compound & space group & theory & remark & ΔHf [eV per atom] & experimental value \\
\hline
SnTi2N2O & I4mm & GGA-PBEsol & - & -1.32 & - \\
SrCaHf2O6 & P4/mmm & SevenNet-0 (machine-learned potential) & - & -3.34 & - \\
Pb3Ti2SnO9 & Pm & LAK & doubtful: it includes the strain energy of another functional's geometry & -2.36 & - \\
magnesium phosphide & Pn-3m & r²SCAN & - & -0.63 & Mg3P2 (cubic, Ia-3): formation enthalpy -466 kJ/mol \\